First-principles data

Q: What does HSEsol give for the (110) surface of MgPd5Al4 (P4/mmm) (4.3 Å film) (remark: doubtful: it includes the strain energy of another functional's geometry)?
A: The surface formation energy is 1.49 J/m².

Q: What does HSE06 give for the (010) surface of Pd5Sn2 (Ibam) (12.5 Å film) (remark: doubtful: it includes the strain energy of another functional's geometry)?
A: The surface formation energy is 1.41 J/m².

Task: estimate the HSE06 result for the (010) NbSi2C3 surface (Imm2, no. 44) (9.7 Å film) (remark: doubtful: it includes the strain energy of another functional's geometry).
Answer: surface formation energy 1.78 J/m²

Task: estimate the PBEsol result for the (010) surface of Pt5Sn (Cmmm) (11.9 Å film).
Answer: surface formation energy 2.06 J/m²

Task: estimate the HSE06 result for the (010) Al2O3 surface (C2/c, no. 15) (8.6 Å film).
Answer: surface formation energy 1.70 J/m²
Experiment gives Al2O3 (phase not stated) a mean surface energy of 0.905 J/m² (face).

Q: What does PBEsol give for the (110) surface of MoCoGe4 (Pmc21) (9.5 Å film)?
A: The surface formation energy is 1.36 J/m².

Task: estimate the r²SCAN+rVV10 result for the (11-20) ordered GaP0.5Sb0.5 surface (P3m1, no. 156) (4.1 Å film).
Answer: surface formation energy 0.54 J/m²

Task: estimate the r2SCAN result for the (100) ordered Sn0.5Si2Ge1.5C surface (Imm2, no. 44) (7.0 Å film).
Answer: surface formation energy 0.96 J/m²